Calculated properties

Task: estimate the PBEsol+DMFT result for hexagonal Ga2 Mn2 S5 [P63/mmc] (using the Co2Ga2S5 cell parameters).
Answer: largest lasting magnetic moment of any d shell in the paramagnetic regime 4.372 μ_B and highest instantaneous on-site magnetic moment of the d electrons 4.428 μ_B

Q: What does PBEsol+DMFT give for rhombohedral Fe1 Rh4 [R-3m] (pressurized to 4 GPa)?
A: The largest lasting magnetic moment of any d shell in the paramagnetic regime is 2.076 μ_B and the highest instantaneous on-site magnetic moment of the d electrons is 2.578 μ_B.

Task: estimate the PBEsol+DMFT result for layered perovskite Sr2VO4 (-1.5% (100) biaxial strain, out-of-plane dimension fixed).
Answer: largest lasting magnetic moment of any d shell in the paramagnetic regime 0.673 μ_B, highest instantaneous on-site magnetic moment of the d electrons 1.575 μ_B and quasiparticle mass enhancement factor m*/mb 2.103

Task: estimate the PBEsol+DMFT result for Au3VSSe3 [R3m].
Answer: largest lasting magnetic moment of any d shell in the paramagnetic regime 0.130 μ_B and highest instantaneous on-site magnetic moment of the d electrons 1.781 μ_B

Q: What does PBEsol+DMFT give for tetragonal Mg1 Ni8 [I4/mmm]?
A: The largest lasting magnetic moment of any d shell in the paramagnetic regime is 0.280 μ_B, the highest instantaneous on-site magnetic moment of the d electrons is 1.019 μ_B and the quasiparticle mass enhancement factor m*/mb is 2.203.

Task: estimate the PBEsol+DMFT result for FeNi3 [I4/mmm].
Answer: largest lasting magnetic moment of any d shell in the paramagnetic regime 2.402 μ_B and highest instantaneous on-site magnetic moment of the d electrons 2.671 μ_B

Q: What does PBEsol+DMFT give for orthorhombic Ni5 Rh3 [Cmmm]?
A: The largest lasting magnetic moment of any d shell in the paramagnetic regime is 0.288 μ_B, the highest instantaneous on-site magnetic moment of the d electrons is 1.280 μ_B and the quasiparticle mass enhancement factor m*/mb is 1.711.

Q: What does PBEsol+DMFT give for FeCo4Sn5 [P4/mmm] (on the lattice of FeCo4Al5)?
A: The largest lasting magnetic moment of any d shell in the paramagnetic regime is 0.287 μ_B, the highest instantaneous on-site magnetic moment of the d electrons is 1.543 μ_B and the quasiparticle mass enhancement factor m*/mb is 1.329.

Q: What does PBEsol+DMFT give for tetragonal Co1 Fe4 Ni1 Pd2 [I4/mmm]?
A: The largest lasting magnetic moment of any d shell in the paramagnetic regime is 2.382 μ_B and the highest instantaneous on-site magnetic moment of the d electrons is 2.674 μ_B.

Task: estimate the PBEsol+DMFT result for cubic Nb1 Ni2 [Fd-3m].
Answer: largest lasting magnetic moment of any d shell in the paramagnetic regime 0.299 μ_B, highest instantaneous on-site magnetic moment of the d electrons 1.781 μ_B and quasiparticle mass enhancement factor m*/mb 1.363

Task: estimate the PBEsol+DMFT result for h-TiAl2 (strained +6.75% in shear between [001] and [010]).
Answer: largest lasting magnetic moment of any d shell in the paramagnetic regime 0.124 μ_B, highest instantaneous on-site magnetic moment of the d electrons 1.651 μ_B and quasiparticle mass enhancement factor m*/mb 1.152

Q: What does PBEsol+DMFT give for tetragonal Ti1 V3 W8 [P-4m2]?
A: The largest lasting magnetic moment of any d shell in the paramagnetic regime is 0.792 μ_B, the highest instantaneous on-site magnetic moment of the d electrons is 2.071 μ_B and the quasiparticle mass enhancement factor m*/mb is 1.354.